- monolayer PtTe2 stacked on monolayer GaS: r2SCAN+rVV10 with HSE06 band edges conduction band discontinuity ΔEc (positive if higher in the top layer) -0.356 eV
- HgCdTe2(100) [zincblende (110)]/CdSiAs2(110): r2SCAN+rVV10 with HSE06 band edges valence band discontinuity ΔEv (positive if higher in the film) -0.12 eV, conduction band discontinuity ΔEc (positive if higher in the film) -1.15 eV